Compound, Symmetry, System, Functional, Remark, Formation enthalpy [eV]
rhombohedral Pd₃S₈, "R3̄, No. 148", "neutral H in an interstitial position, 33-atom cell, S-rich", MACE-MPA-0 (machine-learned potential), -, 0.2
In5AlN5As, P1, "neutral O interstitial, 24-atom cell, from the pure elements", LDA, doubtful: it includes the strain energy of another functional's geometry, -1.0
monoclinic KTlTe₅, "Cm, No. 8", "neutral K vacancy, 28-atom cell, from the pure elements", TM, doubtful: it includes the strain energy of another functional's geometry, 2.6
tetragonal SrZnSbF, "P4/nmm, No. 129", "neutral F vacancy, 32-atom cell, from the pure elements", PBEsol, -, 6.1
trigonal In₂Ga₄N₅As, "P3, No. 143", "neutral native In interstitial, 36-atom cell, from the pure elements", r2SCAN, -, 7.8
orthorhombic Ga₆P₄SbAs, "C222, No. 21", "neutral antisite P on the Ga sublattice (next to 4 P), 48-atom cell, from the pure elements", PET-OMAD-S (machine-learned potential), -, 2.1
EuTa2O6, P4/mmm, "neutral Ta-on-Eu antisite, 36-atom cell, from the pure elements", r2SCAN, -, 7.3
rhombohedral Pd₄GaAl₃, "R3, No. 146", "neutral antisite Al on the Ga sublattice, 32-atom cell, from the pure elements", PBEsol, -, -0.5
Ta2W3MoN6, P3m1, "neutral Ta-on-Mo antisite, 48-atom cell, from the pure elements", r2SCAN, -, -1.4
hexagonal Rh₃Cu, "P6̄m2, No. 187", "neutral Rh vacancy (next to 12 Rh), 36-atom cell, Cu-rich", r²SCAN+SOC, doubtful: it includes the strain energy of another functional's geometry, 1.5
NbNi2Te2Se, P-1, "neutral Ni-on-Se antisite, 36-atom cell, from the pure elements", PET-OMat-S (machine-learned potential), doubtful: it includes the strain energy of another functional's geometry, 2.7
Sr3Ca5, R-3m, "neutral Sr vacancy (next to 3 Ca and 9 Sr), 32-atom cell, Ca-rich", HSE06, doubtful: it includes the strain energy of another functional's geometry, 1.0